Computed values

PtCu2Zn3 (No. 164), Hg substituting for Zn (next to 7 Cu, 1 Pt and 6 Zn), 1 of 18 replaced by r2SCAN -> energy of substitution 0.87 eV